Computed values

Formula  Symmetry  Case  Functional  Remark  Result
CoFCl  P2<sub>1</sub>/m  all spins aligned parallel  LDA+U  doubtful: the run may have ended in a false, metastable or unconverged electronic or spin state  theoretical E<sub>gap</sub> 0.66 eV
V<sub>3</sub>SeS  Cmcm  -  r²SCAN+D3(BJ)  -  V/N 15.4 A^3/atom
W8Pt  I4/mmm  -  r²SCAN  -  V/N 15.9 A^3/atom
CuCr<sub>5</sub>Se<sub>8</sub>  F-43m  -2.4% biaxial strain parallel to (001)  PBEsol  -  net spin moment 1.07 μ_B/atom
VCo<sub>3</sub>B<sub>2</sub>  P6/mmm  -  r²SCAN  -  average DOS within approximately ±0.2 eV of the Fermi level 0.712 states/eV per atom
RhCo2Ir2Al5  P4/mmm  -  PBEsol  -  compression modulus 217 GPa
WO2  Pbcn  on the lattice of SnO2  PBEsol  -  average DOS within approximately ±0.4 eV of the Fermi level 0.469 states/eV per atom
cubic NbHfPb₂O₆  Fm3̄m  -  LDA  without LO-TO splitting  ω<sub>max</sub>(Γ) 830 cm-1